| Compound | Symmetry | Case | Functional | Remark | Result |
|---|---|---|---|---|---|
| α-cristobalite SiO2(101) with 4.9 F per nm² | - | ligand transfer F* + SiF2Cl2 → Cl* + SiF3Cl, which hands Cl to a top Si atom (originally bonded to 3 O and 1 F), 1.63 nm² cell | RPBE//r2SCAN+rVV10 | r2SCAN+rVV10 missed its lab check on barriers | ΔE‡ relative to the adsorbed state 2.23 eV; transition state energy with respect to the separated reactants 2.43 eV; ETS − E_products(ads) 2.24 eV; overall activation barrier including product desorption (maximum energy increase from any state to a subsequent one) 2.43 eV |
| GaInO4Zn | #160 | substitutional antimony impurity at the zinc site (SbZn), modeled as ordered, net charge +3 per defect, ignoring phonon scattering by free carriers, mean over all directions | PBEsol (partly with r2SCAN force constants) + T-matrix and Boltzmann transport | the same calculation in r2SCAN missed its lab check on dopants that give free carriers; the defect's scattering is probably a little low; the real, disordered material conducts heat much less well | critical defect density nc for a 50% loss of lattice thermal conductivity (LTC) at 300 K 5.5e+20 cm^-3 |
| SiN(C(CH3)(NCH3))(CH3) adsorbed on Co/Si-terminated CoSi2(110) | - | - | rev-vdW-DF2 | - | net adsorbate charge (Bader partitioning of the electron density) 0.16 e; work-function difference between the surface with and without the adsorbate, one adsorbate per 1.21 nm² -1.45 eV; highest-frequency harmonic mode of the adsorbate 3084 1/cm |
| interstitial In in amorphous Y2O3 | - | defect charge +3, EF at mid-gap, mean over cells (lowest-energy site in each) | r²SCAN | not checked against measurements; a learned potential made the glass | E_sol (ref. bulk In) 0.41 eV; E_sol vs. isolated In atom -1.99 eV |
| diamond (C) | - | magnesium–aluminum defect pair (MgC–AlC), charge +1, spin 1, about C3v symmetry, nucleus: Mg with 6 C at 1.99 to 2.25 Å and 1 Al at 2.12 Å, part of the defect, 1.99 Å from the atom with the most spin | DD-PBE0 on HSE06 geometries | - | ²⁵Mg NQCC -10.5 MHz; Voronoi atomic spin population ρ 0.100 electrons |
| surface reaction SiCl4_ads → SiCl3_ads + Cl_ads on single-crystal Mo(111) | - | - | r2SCAN+rVV10//rev-vdW-DF2 | the same calculation in rev-vdW-DF2 missed its lab check; it probably has a faster way to split; no saddle, as the path falls straight to the products; a reactant or product has no intact minimum; further bonds break past the saddle | E_max of the proposed path vs. gas-phase reactant -0.83 eV |
| hexagonal GaN | - | vacancy–sulfur defect pair (VGa–SN), q = +1, S = 3/2, approximately C_3v symmetry | r2SCAN on HSE06 geometries | the ground state is unsure | total spin population on the Ga atoms -0.02 electrons; total spin population on the N atoms 2.90 electrons; total spin population on the S atoms 0.12 electrons |
| cubic SiC (3C, F-43m) with 3.12% of the silicon atoms replaced by beryllium (1.5×10²¹ cm⁻³) | - | periodically repeated neutral impurity with 3m point symmetry, at the pure host's r2SCAN lattice constants, SOC not included | TASK on r2SCAN geometries | not checked against measurements; another form is close in energy, and other methods may prefer it; its carriers are neither clearly free nor bound; the valence band edge is ill-defined | shift on doping of the fourth-lowest level into which the valence band edge splits (minority spin) 0.867 eV; spectral weight of the fourth-lowest level into which the valence band edge splits (minority spin) 12 % |
| diamond-cubic Ge | - | gallium–bismuth defect pair (GaGe–BiGe), most stable geometry for each charge state | DD-r2SCAN | - | elastic dipole P at charge 0, with Pij = P δij (positive for expansion of the host) 7.6 eV |
| Cu growth on Cu(111) by thermal ALD with alternating pulses of Cu(acac)2 and Zn(C2H5)2 | - | doses: 10 Pa for 2 s then 100 Pa for 10 s, with 5 s purges, acac: acetylacetonate | a mean-field microkinetic model on r2SCAN+rVV10//rev-vdW-DF2 (worse than guessing on published processes) | this model missed its lab check; the precursor already loosens a ligand as it lands; the model has no sink for the precursor's carbon, so any that stays limits growth; the cycles deposit an excess of the co-reactant's metal, off the film's composition, with solid Cu5Zn8 favoured; the co-reactant alone keeps depositing its own metal | net Cu atom uptake per ALD cycle at 100 °C 3.2 atoms/nm² |
| amorphous Ta50Si20N30 with one Ta atom replaced by Nb | - | averaged over sites | PBEsol on r2SCAN geometries | not checked against measurements; a learned potential made the glass; sites were chosen for an easy hop of the host's atom | impurity–vacancy binding energy with a neighboring V_Ta (positive values mean attraction) -0.01 eV; activation barrier for a jump into an adjacent vacant Ta site 1.61 eV; difference in vacancy-mediated diffusion activation energy from Ta self-diffusion, taken as barrier difference less vacancy binding energy -0.10 eV |
| amorphous In3GaZn2O8 capped with amorphous Al2O3 | - | O atom (bonded to 2 Zn at 1.97 to 2.29 Å and 2 In at 2.14 to 2.21 Å; 2.6 Å from the defect's centre; 3.2 Å into the amorphous In3GaZn2O8 from the interface) at an O vacancy (charge 0; 5.2 Å into the amorphous In3GaZn2O8 from the interface) in a stack | HSE06 ΔSCF | atoms' shifts narrowly missed their lab check; one small model of the interface | O 1s XPS peak shift toward higher binding energy from the average position inside the amorphous In3GaZn2O8 before the defect is introduced -0.27 eV |